Simulation summary

LiPdAlF<sub>6</sub> (P-31c) | HSE06 | calculated min. direct gap: 4.51 eV